HfTaVSi6 (P2), Nb substituting for Ta, 1 in 4 by DFT (PBEsol) -> average DOS within approximately ±0.4 eV of the Fermi level 0.295 states/eV per atom
RhZn2Ga(0001) surface (P6_3/mmc), 11.9 Å film by HSE12s (remark: doubtful: it includes the strain energy of another functional's geometry) -> surface energy 1.2 J m-2
RuRh3(100) surface (I4/mmm), 7.5 Å film by HSE06 hybrid DFT -> calculated bandgap 0.0 eV
Hf2Pt2S3Se5 (P3m1), tantalum replacing hafnium (Ta_Hf) (site 2 of 2), 1 in 8 by DFT-LDA -> calculated E_LUMO − E_HOMO 0.000 eV
In2ZrTiF10 (Cm) by DFT-LDA (remark: doubtful: it includes the strain energy of another functional's geometry) -> ΔHf -3.2 eV per atom
ScAgCuIn (F-43m), cobalt replacing copper (Co_Cu), 1 in 8 by BEEF-vdW (remark: doubtful) -> net magnetic moment of the simulation cell (spin only) 0.841 μB
Cu2AsO4 (I4_1/amd) by DFT (PBEsol) -> average DOS within approximately ±0.4 eV of the Fermi level 0.336 states/eV per atom, spin polarization near EF -64.02 %, largest on-site spin moment 0.356 μB
khatyrkite (Al2Cu), magnesium replacing copper (Mg_Cu), 25% Mg by HSE06 hybrid DFT -> average DOS within approximately ±0.4 eV of the Fermi level 0.266 states/eV per atom
RbAgO2 (Pmmm) by vdW-DF-C09 -> volume 17 Å^3/atom
La3RhAl3Sn2 (P31m), antimony replacing tin (Sb_Sn), 1 in 6 by r²SCAN+SOC -> energy of substitution -0.5 eV
NiZnGeO4 (Cmcm) by HSE06 hybrid DFT (remark: not the ground state) -> calculated max. energy gap near EF 3.499 eV, calculated E_LUMO − E_HOMO 3.499 eV, largest on-site spin moment 1.767 μB
FePdNi (I4mm) by r2SCAN meta-GGA -> net magnetization 1.3 μ_B/atom